Calculated properties

Si(100)-(2×1):F with one F per dimer Si atom, one impact of a neutral 25 eV Ar atom, incident along the normal, aimed at a point 0.1 Å from the highest atom, which is F, on a line that passes 0.11 Å from F 1.5 Å above the top and 0.60 Å from Si at the top, slab at 0 K; r2SCAN+rVV10 on r2SCAN geometries (remark: not checked against measurements; one trajectory, not a mean); lasting energy change (of the relaxed slab and whatever left it, at rest, over the untouched slab and the free projectile): 3.07 eV